First-principles data

| compound | system | theory | remark | result |
|---|---|---|---|---|
| pristine Ru(0001) | reaction Ti(NMe2)4 → C8H23N4Ti* + H* (by C-H scission; Ti(NMe2)4 = tetrakis(dimethylamido)titanium) at a full inhibitor layer of bis(dimethylamino)dimethylsilane (bound by SiMe2(NMe2)2 → SiC6H17N2* + ½ H2; 1.9 per nm²), less one molecule per cell,, supercell area 1.57 nm², p_gas = 10 Pa | transition-state theory on optB88-vdW//r²SCAN+rVV10 | not checked against measurements; with estimated vibrations | Arrhenius activation energy of the reaction from the adsorbed state (250 °C) 0.50 eV; log10 of the rate constant of the reaction from the adsorbed state in s⁻¹ (250 °C) 3.3; log10 of the reverse rate constant in s⁻¹ (250 °C) 5.6; log10 of the reaction probability per collision (250 °C) -3.8 |
| amorphous SiO2 with 4.1 OH/nm² | reaction O-H* + TiCl4 → O-TiCl3* + HCl at a full inhibitor layer of acetic acid (bound by AcOH + OH* → C2H3O2* + H2O; 3.4 per nm²), supercell area 1.45 nm², p_gas = 10 Pa | transition-state theory on optB88-vdW//r²SCAN+rVV10 | not checked against measurements; one patch of a glass that a learned potential made; the slab has a lower form; with estimated vibrations | Arrhenius activation energy of the reaction from the adsorbed state (250 °C) 1.41 eV; log10 of the rate constant of the reaction from the adsorbed state in s⁻¹ (250 °C) -0.5; log10 of the reverse rate constant in s⁻¹ (250 °C) 6.9; log10 of the reaction probability per collision (250 °C) -9.8 |
| amorphous Si3N4 film surface with NH2 and NH site densities of 4.3 and 4.3 nm⁻², respectively | reaction N-H* + MoO2Cl2 → N-MoO2Cl* + HCl at a full inhibitor layer of benzenethiol (bound by PhSH + NH2* → C6H5S* + NH3; 3.4 per nm²), less one molecule per cell,, supercell area 1.16 nm², p_gas = 10 Pa | transition-state theory on r²SCAN+rVV10 | not checked against measurements; its edge-sharing tetrahedra may be unusually reactive; one patch of a glass that a learned potential made; the slab has a lower form; with estimated vibrations | Arrhenius activation energy of the reaction from the adsorbed state (400 °C) 1.35 eV; log10 of the prefactor of the reaction from the adsorbed state in s⁻¹ (400 °C) 13.2; log10 of the rate constant of the reaction from the adsorbed state in s⁻¹ (400 °C) 3.1; log10 of the reaction probability per collision (400 °C) -6.1 |
| clean TiN (100) facet | reaction Mo(MeCp)(CO)2(NO) → O* + C8H7MoNO2* (Mo(MeCp)(CO)2(NO) = dicarbonyl(methylcyclopentadienyl)(nitrosyl)molybdenum) at a full inhibitor layer of acetic acid (bound by AcOH → C2H3O2* + ½ H2; 5.6 per nm²), less one molecule per cell,, supercell area 1.78 nm², p_gas = 10 Pa | transition-state theory on optB88-vdW//r²SCAN+rVV10 | not checked against measurements; its electronic state is in doubt; with estimated vibrations | Arrhenius activation energy of the reaction from the adsorbed state (250 °C) 0.53 eV; log10 of the rate constant of the reaction from the adsorbed state in s⁻¹ (250 °C) 8.0; log10 of the reverse rate constant in s⁻¹ (250 °C) -3.3 |
| pristine Cu(111) | reaction Ta(NMe2)5 → C10H29N5Ta* + H* (by C-H scission; Ta(NMe2)5 = pentakis(dimethylamido)tantalum), supercell area 0.88 nm², p_gas = 10 Pa | transition-state theory on optB88-vdW//r²SCAN+rVV10 | r2SCAN+rVV10 missed its lab check on sticking probabilities; crowded by its periodic images | Arrhenius activation energy of the reaction from the adsorbed state (250 °C) 0.67 eV; log10 of the rate constant of the reaction from the adsorbed state in s⁻¹ (250 °C) 6.3; log10 of the reverse rate constant in s⁻¹ (250 °C) 11.8; log10 of the reaction probability per collision (250 °C) -0.1 |
| pristine W(110) | reaction C11H19O2* + H2O → Hthd + OH* at a full inhibitor layer of 2,2,6,6-tetramethyl-3,5-heptanedione (enol) (bound by Hthd → C11H19O2* + ½ H2; 1.3 per nm²), supercell area 1.48 nm², p_gas = 10 Pa | transition-state theory on optB88-vdW//r²SCAN+rVV10 | r2SCAN+rVV10 missed its lab check on layers' densities and losses; a higher saddle may lie on the way | Arrhenius activation energy of the reaction from the adsorbed state (250 °C) 0.50 eV; log10 of the rate constant of the reaction from the adsorbed state in s⁻¹ (250 °C) 6.5; log10 of the reverse rate constant in s⁻¹ (250 °C) 12.4; log10 of the reaction probability per collision (250 °C) -19.7 |
| amorphous HfO2 with 6.7 OH per nm² | reaction O-H* + Hf(NMe2)4 → O-Hf(NMe2)3* + HNMe2 (Hf(NMe2)4 = tetrakis(dimethylamido)hafnium) at a full inhibitor layer of pyrrole (bound by pyrrole + OH* → C4H4N* + H2O; 3.3 per nm²), 1.19 nm² cell, gas at 10 Pa | transition-state theory on r²SCAN+rVV10 | not checked against measurements; an unconfirmed saddle; one patch of a glass that a learned potential made; with estimated vibrations | Arrhenius activation energy of the reaction from the adsorbed state (250 °C) 0.93 eV; log10 of the prefactor of the reaction from the adsorbed state in s⁻¹ (250 °C) 7.7; log10 of the rate constant of the reaction from the adsorbed state in s⁻¹ (250 °C) -1.2; log10 of the reverse rate constant in s⁻¹ (250 °C) 10.8; log10 of the reaction probability per collision (250 °C) -12.0 |
| amorphous Al2O3 with 7.2 OH/nm² | reaction O-[C4H12NSi]* + WCl5 → O-WCl4* + [C4H12NSi]Cl at a full inhibitor layer of bis(dimethylamino)dimethylsilane (bound by SiMe2(NMe2)2 + H* → SiC4H12N* + C2H7N; 1.8 per nm²), supercell area 1.11 nm², p_gas = 10 Pa | transition-state theory on HSE06-D3(BJ)//r²SCAN+rVV10 | not checked against measurements; from a constrained structure, not a true saddle; one patch of a glass that a learned potential made; the slab has a lower form; the true top may be higher; with estimated vibrations | Arrhenius activation energy of the reaction from the adsorbed state (400 °C) 0.41 eV; log10 of the rate constant of the reaction from the adsorbed state in s⁻¹ (400 °C) 10.1; log10 of the reverse rate constant in s⁻¹ (400 °C) 6.8; log10 of the reaction probability per collision (400 °C) -1.2 |